Calculated properties

Calculations on the (11-20) surface of PdAuAl4 in R-3m (4.2 Å film) with PW91 yield a calculated energy gap of 0.00 eV. Calculations on N replacing S (NS) (next to 6 Ge) in a sheet of Sc$_{2}$Ge$_{2}$S$_{5}$ (5% N substitution) with GGA-PBE yield an E$_{vac}$ − E$_{F}$ of 6.53 eV. With RPBE, we obtain for a (010) slab of Ga$_{2}$AlP$_{2}$As in Imm2, No. 44 (slab thickness = 7.8 Å) a calculated energy gap of 1.19 eV. Calculations on Li replacing Mg (LiMg) in B2 MgSc (1 out of 16) with r2SCAN+SOC (remark: doubtful: it includes the strain energy of another functional's geometry) yield an energy of substitution of 0.61 eV. Calculations on a free-standing 2D crystal of Ge$_{2}$CrWTe$_{6}$ with revPBE (remark: doubtful) yield an E$_{vac}$ − E$_{F}$ of 4.57 eV. Calculations on a (001) slab of bcc Au (slab thickness = 8.3 Å) with revPBE (remark: doubtful: it includes the strain energy of another functional's geometry) yield a specific surface energy of 0.84 J/m^2. In experiments on Au (fcc, Fm-3m), the mean surface energy is 1.4 J/m². Calculations on a free-standing 2D crystal of BiSbTe$_{3}$ in R3m, No. 160 (1L) with DFT-LDA (remark: doubtful) yield an E$_{vac}$ − E$_{VBM}$ of 5.32 eV. Calculations on LuOs$_{2}$Si$_{2}$ in I4/mmm, No. 139 with GGA-PBEsol yield a formation energy from the elements of -0.70 eV/atom. With PET-MAD-S 1.6 (machine-learned potential), we obtain for Au$_{2}$CuSn$_{3}$ in P-3m1, No. 164 a cell volume per atom of 21.5 Å^3/atom. Calculations on a (001) slab of GdFeO3-type BaZrS$_{3}$ (slab thickness = 10.5 Å) with HSE (remark: doubtful: a label or description may not fit the structure that was computed) yield an E$_{vac}$ − E$_{VBM}$ of 6.34 eV. Calculations on a (010) slab of VO$_{2}$ in Pnma, No. 62 (slab thickness = 7.6 Å) with GGA-PBEsol yield a largest on-site spin moment of 1.170 μ_B. With PET-OMAD-S (machine-learned potential), we obtain for rock-salt SnP in Fm-3m a longitudinal acoustic velocity (polycrystalline average) of 4.781 km/s, a polycrystalline transverse sound velocity of 2.701 km/s and a Θ$_{D}$ (elastic) of 324.6 K.